Simulation summary

When ScGaN2 (P4/mmm, tetragonal) is calculated with DFT-PBEsol, the unit-cell edge length a is 3.086 Å, the unit-cell parameter c is 4.398 Å, the volumetric mass density is 5.659 g/cc and the average nearest-neighbor distance is 2.182 Å.
We ran DFT-PBEsol on Ta2WRu (P4/mmm, tetragonal) (uniaxially strained by -1.5% along [110]) and found that its D(E) averaged from about 0.2 eV below to about 0.2 eV above EF is 0.433 states/eV per atom, its energy relative to the unstrained structure is 3.246 meV per atom and its stress along the uniaxial loading direction (positive for tension) is -4.319 GPa.